r2SCAN molecular dynamics predicts that the recoil ejection of Hf from the surface of amorphous HfO2 (6.7 OH per nm²) after substitution of Br for OH at 3.3 per nm² (kick along the outward normal to the Hf atom, which has 5 Hf-O and 2 Hf-Br bonds to the surface and lies 3.55 Å below the highest atom, 1.19 nm² cell at 0 K, one trajectory after a recoil of 22.43 eV) (remark: may be off, as the trajectory didn't conserve energy well; a learned potential made the glass) has a PE gain (t = 11.8 fs) of 2.48 eV, a PE gain (t = 22.3 fs) of 5.47 eV, a PE gain (t = 35.8 fs) of 8.13 eV, a PE gain (t = 49.3 fs) of 9.34 eV, a PE gain (t = 64.64 fs) of 8.92 eV and a PE gain (t = 80.17 fs) of 10.35 eV.